DFT results

Within r²SCAN+D3(BJ), rhombohedral CaGeIn$_{4}$Se$_{8}$ [R3m, No. 160] (constrained to the CaGeIn$_{4}$S$_{8}$ lattice) (remark: doubtful: a control may not isolate what it is meant to, or may not be quite as described) is found to have a DOS near E$_{F}$ (about ±0.4 eV) of 0.136 states/eV per atom.

tetragonal NbTiGe (niobium titanium germanide) [I4/mmm, No. 139] was studied in PBEsol, where its V/N equals 16 A^3/atom.